[r2SCAN+rVV10] monoclinic ZnSnBr4 (space group C2/c, no. 15): energy above hull = 63 meV/atom, cohesive energy = 2.70 eV/atom, density = 4.40 g/cm³, formation energy with spin-orbit coupling = -0.851 eV/atom
[r2SCAN + SOC] SrCa2Br6 (space group C2/m): valence spin splitting = 0.00 meV, valence spin splitting coefficient α = 0.00 eV Å, conduction spin splitting = 0.00 meV, conduction spin splitting coefficient α = 0.00 eV Å
[r2SCAN+U] monoclinic Li3Ni(CO3)(PO4) (space group P21/m, no. 11): distance to the next valence band of its spin = 0.01 eV
[r2SCAN+rVV10] C10H16ClCuN4S2 (space group C2/c): mean Bader charge (N) = -1.32 e, mean Bader charge (H) = 0.09 e, mean Bader charge (Cu) = 0.51 e, mean Bader charge (C) = 0.43 e, mean Bader charge (S) = -0.13 e, mean Bader charge (Cl) = -0.72 e
[r2SCAN+rVV10] YAuGeTe3 (space group P21/m) (remark: elastically unstable): density = 7.06 g/cm³
[r2SCAN] ScAsO3 (space group C2/c): electron mass (at 6° from [10−1]) = 1.1 m_e, electron mass (along b) = 1.6 m_e, electron mass (at 5° from [101]) = 2.1 m_e
[r2SCAN+U] NaMnPdO4 (space group Imma): nearest neighbours (Mn–O) = 1.97 Å, nearest neighbours (Pd–O) = 2.01 Å, nearest neighbours (Na–O) = 2.18 Å
[r2SCAN] monoclinic Pr3Si2S8Br (space group C2/c, no. 15): mean Bader charge (Pr) = 2.03 e, mean Bader charge (Si) = 2.73 e, mean Bader charge (S) = -1.36 e, mean Bader charge (Br) = -0.71 e
[HSE06] orthorhombic HfPd6Ge (space group Cmmm, no. 65): calculated band gap = 0.0 eV
[r2SCAN+rVV10] orthorhombic Rb2KAlP2 (space group Ibam, no. 72): bulk over shear modulus = 1.61, longitudinal sound speed = 3.79 km/s, transverse sound speed = 2.21 km/s, mean sound speed = 2.45 km/s, Debye temperature = 236 K, minimum lattice thermal conductivity = 0.48 W/(m K)
[r2SCAN] Zr10CuSn7 (space group P-31m): mean Bader basin volume (Zr) = 17.0 Å³, mean Bader basin volume (Cu) = 18.5 Å³, mean Bader basin volume (Sn) = 28.9 Å³
[r2SCAN] orthorhombic MnCuP (space group Pnma, no. 62): field gradient Vzz (Mn) = -1.54 ×10²¹ V/m², field gradient's asymmetry (Mn) = 0.28, quadrupole coupling size (Mn) = 12.3 MHz, highest NQR line (Mn) = 3.64 MHz, field gradient Vzz (Cu) = -0.75 ×10²¹ V/m², field gradient's asymmetry (Cu) = 0.11
[r2SCAN] BaPt(BO3)2 (space group R-3): elastic constant (C11) = 221 GPa, elastic constant (C12) = 89.5 GPa, elastic constant (C13) = 90.6 GPa, elastic constant (C33) = 131 GPa, elastic constant (C44) = 34.7 GPa, elastic constant (C14) = 19.7 GPa
[r2SCAN+rVV10] triclinic C12H22Cl2MgN10O6 (space group P-1, no. 2): nearest neighbours (O–H) = 0.97 Å, nearest neighbours (N–H) = 1.04 Å, nearest neighbours (C–H) = 1.08 Å, nearest neighbours (N–N) = 1.31 Å, nearest neighbours (C–N) = 1.33 Å, nearest neighbours (C–C) = 1.38 Å
[r2SCAN+rVV10] triclinic C18H36La2O18S6 (space group P-1, no. 2): elastic constant (C24) = -2.3 GPa, elastic constant (C25) = -2.6 GPa, elastic constant (C26) = -5.0 GPa, elastic constant (C34) = 13.9 GPa, elastic constant (C35) = -2.5 GPa, elastic constant (C36) = 3.1 GPa
[r2SCAN+rVV10] monoclinic (C6H8N4)Cl2 (space group C2/m, no. 12): formation energy = -0.2 eV/atom
[r2SCAN] tetragonal Mg4AlSn (space group P4/mmm, no. 123): formation energy = 0.0 eV/atom
[r2SCAN] Y4RuZn3 (space group Pmmm): mean interband ε2 from 800 to 2500 nm = 24
[r2SCAN] MnFeNiAl (space group F-43m): mean Bader charge (Mn) = 0.42 e, mean Bader charge (Fe) = -0.93 e, mean Bader charge (Ni) = -1.24 e, mean Bader charge (Al) = 1.75 e
[r2SCAN+U] YBi2FeO6 (space group R3): formation energy = -2.0 eV/atom
[r2SCAN] SrNi2Al3 (space group Cmcm): interband ε2 (3 eV) = 14, interband ε2 (5 eV) = 6.7
[r2SCAN] ZrCuSi (space group Pnma): resistivity times mean free path along worst axis = 24.8 ×10⁻¹⁶ Ω m²
[r2SCAN] hexagonal SrIr (space group P63/mmc, no. 194): mean Bader basin volume (Sr) = 20.6 Å³, mean Bader basin volume (Ir) = 34.3 Å³
[r2SCAN] monoclinic ordered Mg0.75Zn0.25O (space group Cm, no. 8): elastic constant (C44) = 49.6 GPa, elastic constant (C55) = 44.3 GPa, elastic constant (C66) = 52.7 GPa, elastic constant (C15) = -17.3 GPa, elastic constant (C25) = -3.6 GPa, elastic constant (C35) = -3.4 GPa